clean Mo(110) surface, inhibitor layer of (diethylamino)trimethylsilane (bound by SiMe3(NEt2) → C4H10N* + SiC3H9*), 1.54 nm² cell, 0.7 molecules per nm²
functional: r2SCAN+rVV10
fraction of the surface shadowed by the molecules' van der Waals spheres: 0.41
largest opening diameter: 7.2 Å
⟨z_top⟩ of the adsorbed molecules relative to the surface: 4.5 Å

amorphous oxide with a metal composition of In:Ga:Zn = 1:3:2, Zn atom (bonded to 5 O; to 4 O without the defect; 3.42 Å from the defect) at an O vacancy (charge +2; the missing O was bonded to 1 In and 2 Ga; nearest metals Ga at 2.3 Å, In at 2.3 Å, Ga at 2.8 Å, Ga at 3.2 Å and Ga at 3.2 Å)
functional: DFT-r2SCAN
remark: such values missed their lab check; a learned potential made the glass
⁶⁷Zn quadrupole coupling constant (C_Q): 17.7 MHz
EFG asymmetry parameter η: 0.56

B substituting for Si at the coincidence interface of C54 TiSi2(001) with two sheets of graphene, substituting for Si 1.9 Å from the interface plane, one solute atom per 0.59 nm², matched at 1:4 surface cells, rotated by 0.1°, graphene strained by -2.8% and -3.4%, with a the shortest axis and c the longest
functional: r2SCAN+rVV10
remark: not checked against measurements; an idealized interface, with no sites tried inside the graphene
bulk-to-segregation-site energy difference for the solute, substitutional in bulk TiSi2 as reference (negative = exothermic segregation): -1.39 eV

clean Ta(110) surface with adsorbed methanol, coverage 0.81 per nm², intact
functional: r2SCAN+rVV10
remark: at best metastable, as a reacted form is lower in r2SCAN+rVV10
shortest bond from adsorbate O to surface Ta: 2.38 Å
largest Δd(C-O) on adsorption: 0.047 Å
largest Δd(O-H) on adsorption: 0.021 Å
largest Δd(C-H) on adsorption: -0.007 Å

MoO2Cl2 adsorbed on a bare MgO(100) slab, coverage 0.71 per nm², intact
functional: r2SCAN+rVV10
remark: a bond of the surface opens
deformation energy of the substrate: 1.25 eV
E_def(adsorbate): 1.65 eV
interaction energy of adsorbate and substrate frozen in their adsorbed geometries: -4.73 eV
change in nonlocal dispersion energy on adsorption: -0.36 eV
zero-point vibrational energy difference upon adsorption: 0.04 eV
ω_max of the adsorbate (harmonic): 962 cm^-1

Mo(C6H6)2 on H-terminated diamond(100)-(2×1), one H per dimer atom, coverage 0.99 per nm², intact
functional: rev-vdW-DF2//r2SCAN+rVV10
remark: not checked against measurements
adsorption energy (negative if bound): -0.42 eV

diffusion of the Co vacancy along the coincidence interface of Si-terminated CoSi2(111) with Si-terminated 3C-SiC(111), matched at 9:13 surface cells, rotated by 13.9°, SiC strained by 1.5% and 1.5%
functional: RPBE
remark: the same calculation in r2SCAN missed its lab check; an idealized interface
E_segr vs the same defect in bulk CoSi2 (<0 = bound): -0.77 eV

1L-GeS in the SnS-type phase, at +4% strain along the zigzag axis with the other axis held, uniform polarization reversal at fixed lattice
functional: DFT-PBEsol
remark: not checked against measurements
polarization switching barrier: 58.32 meV per 4-atom cell